Computed values

Cs3Cu2Br5 (Pnma); r2SCAN+rVV10; formation energy from the elements: -1.39 eV atom⁻¹
hexagonal Ga₂BeTh₂Si₃ (P6₃/mmc, No. 194); DFT-r2SCAN; formation energy from the elements: -0.41 eV atom⁻¹